Calculated properties

Q: What does PBEsol ΔSCF on r2SCAN geometries give for a Ti atom (bonded to 1 O at 1.83 Å and 5 N at 2.09 to 2.26 Å; in the electrode's outer plane) in a stack of amorphous HfO$_{2}$ layer between (001)-oriented TiN electrodes with an additional 5.2 oxygen atoms per square nanometre (remark: atoms' shifts narrowly missed their lab check; one small model of the interface; the stack has a lower, rebuilt form)?
A: The Ti 2p3/2 CEBE (zero at E$_{F}$, scale calibrated to one measured line) is 456.27 eV, the ΔBE (Ti 2p, vs. electrode-interior mean) is 0.77 eV, the Ti 2p BE shift due to initial-state effects, relative to the average BE inside the electrode is 0.53 eV and the Ti 2p final-state shift (screening part only) relative to the electrode-interior mean is 0.24 eV.

Task: estimate the PBEsol on HSE06 geometries result for In on Hf's site in monoclinic HfO2 [P21/c] (charge +1, spin 1, about C1 symmetry, nucleus: O with 3 Hf at 2.10 to 2.15 Å and 1 O at 2.32 Å, 5.04 Å from the atom with the most spin) (remark: a lower, rearranged state exists).
Answer: ¹⁷O hyperfine coupling (A$_{xx}$ + A$_{yy}$ + A$_{zz}$)/3 -15.6 MHz, anisotropic ¹⁷O hyperfine coupling constant b (A∥ = a + 2b) -24.2 MHz, eQV_zz/h at the ¹⁷O nucleus -4.61 MHz and net spin within the atom's Voronoi cell 0.314 electrons

Task: estimate the transition-state theory on r2SCAN+rVV10 result for the reaction Si-O + H2O → Si-OH + H-O of one molecule with one Si-O bond in Y$_{2}$Si$_{2}$O$_{7}$ (amorphous) (at a representative 1.66 Å Si–O bond, with the attacked Si coordinated by 4 O, and the leaving O by 1 Si and 2 Y at 99° and 126° to that bond) (remark: not checked against measurements; a learned potential made the glass; other bonds change too; the search is unsure in glasses with a metal; rough, as the saddle's unstable mode wasn't resolved; a higher saddle may lie on the way; no tunnelling or back reaction).
Answer: log10 per-bond rate (s⁻¹, equilibrated with 1 bar of gas, 400 °C) -5.2 and log10 per-bond rate (s⁻¹, equilibrated with 1 bar of gas, 900 °C) -1.0

Task: estimate the r2SCAN-D4/SMD//B3LYP-D4 result for the Si–Si bond-breaking reaction of NH$_{4}$⁺/F⁻ with Si(SiH$_{3}$)F$_{2}$-SiH$_{3}$, a cluster model for silicon, in water (reactants plus 3 explicit H2O, preformed etchant complex conc. 1 M, associative mechanism) (remark: this method missed its lab check).
Answer: ΔG(separated reactants → reactant complex) at 25 °C 23.3 kJ/mol, relative free energy ΔG of the adduct IM1 at 25 °C (separated reactants taken as zero) -9.7 kJ/mol, Gibbs energy of the second transition state relative to the separated reactants (Si-O forms and Si-Si breaks, 25 °C) 53.4 kJ/mol, ΔG(IM2) relative to isolated reactants (bond cleaved, new group on central atom, T = 25 °C) 38.1 kJ/mol and free energy of the product complex with respect to the isolated reactants at 25 °C -122.3 kJ/mol

Q: What does DFT (r2SCAN) give for an O atom (bonded to 3 In and 1 Zn at 1.98 to 2.27 Å) in non-crystalline In–Ga–Zn oxide with [In]:[Ga]:[Zn] = 1:2:1 (pristine, quenched model 1) (remark: such values missed their lab check; a learned potential made the glass)?
A: The C_Q (e²qQ/h) of ¹⁷O is -1.48 MHz and the η (EFG) is 0.74.

Task: estimate the r2SCAN-D4//ωB97X-D3(BJ) result for the gas-phase ion-pair formation e⁻ + Al(OiPr)3 → Al(OiPr)2⁻ + OiPr⁺ (rearranged) + e⁻ (remark: not checked against measurements).
Answer: thermodynamic threshold energy at 0 K 9.00 eV

Q: What does rev-vdW-DF2 give for the decomposition of adsorbed SiHCl$_{2}$ to adsorbed SiHCl and adsorbed Cl on the silicon-terminated (10$\bar{1}$1) face of hexagonal MoSi$_{2}$ (remark: not checked against measurements)?
A: The Δ$_{r}$E for separately adsorbed species is -0.72 eV.

Task: estimate the LAK result for cubic Laves phase SrPd2 [Fd-3m] (r2SCAN structure).
Answer: G/A (ballistic) across (001) 0.257 ×10¹⁵ S/m², G/A (ballistic) across (110) 0.257 ×10¹⁵ S/m² and G/A (ballistic) across (111) 0.266 ×10¹⁵ S/m²